First-principles data

SrRhAuGa<sub>2</sub> (P4/nmm) was studied in DFT (r2SCAN), where its density of states within about 0.2 eV of the Fermi level equals 0.427 states/eV per atom.
The (11-20) surface of Co<sub>4</sub>Pt<sub>2</sub>Cu (R-3m) (6.5 Å thick film) was studied in optB88-vdW, where its density of states within about 0.2 eV of the Fermi level equals 1.107 states/eV per atom, its spin polarisation near the Fermi level equals -64.19 % and its largest spin moment on one atom equals 1.911 μB.
The (001) surface of Ir<sub>2</sub>Rh (I4/mmm) (11.4 Å thick film) was studied in MS0, where its density of states within about 0.2 eV of the Fermi level equals 1.114 states/eV per atom.
A sheet of ZrV<sub>2</sub>SnSe<sub>8</sub> (C2) (2-layer) was studied in DFT (LDA), where its density of states within about 0.2 eV of the Fermi level equals 0.502 states/eV per atom, its spin polarisation near the Fermi level equals 37.79 % and its largest spin moment on one atom equals 0.851 μB.
Within DFT (r2SCAN), Zr<sub>3</sub>Ir<sub>2</sub>RhAl<sub>3</sub> (P-62m) is found to have a density of states within about 0.2 eV of the Fermi level of 0.534 states/eV per atom.
Within hybrid DFT (HSE06), the (10-10) surface of La<sub>3</sub>RuIn (P6<sub>3</sub>/mmc) (13.0 Å thick film) is found to have a density of states within about 0.2 eV of the Fermi level of 0.532 states/eV per atom.
The (101) surface of TaPt (P4/mmm) (13.8 Å thick film) was studied in r2SCAN+SOC, where its density of states within about 0.2 eV of the Fermi level equals 0.623 states/eV per atom.
Within hybrid DFT (HSE06), the (0001) surface of Ta<sub>5</sub>W<sub>2</sub> (R-3m) (6.5 Å thick film) is found to have a density of states within about 0.2 eV of the Fermi level of 0.965 states/eV per atom.
Within DFT (PBEsol), CoTi<sub>2</sub>Se<sub>4</sub> (C2/m) is found to have a density of states within about 0.2 eV of the Fermi level of 0.602 states/eV per atom, a spin polarisation near the Fermi level of -12.70 % and a largest spin moment on one atom of 0.349 μB.
Within r2SCAN+rVV10, the (001) surface of Hf<sub>6</sub>MnZn<sub>5</sub> (Immm) (13.7 Å thick film) is found to have a density of states within about 0.2 eV of the Fermi level of 0.678 states/eV per atom.
The (010) surface of Ru<sub>5</sub>Rh (Cm) (6.7 Å thick film) was studied in DFT (r2SCAN), where its density of states within about 0.2 eV of the Fermi level equals 1.298 states/eV per atom.
A (10-10) film of Fe<sub>2</sub>Ge (approximately 11 Å thick, with Pt on the outermost Fe sites) was studied in DFT (PBEsol), where its density of states within about 0.2 eV of the Fermi level equals 0.760 states/eV per atom, its spin polarisation near the Fermi level equals -57.81 % and its largest spin moment on one atom equals 2.483 μB.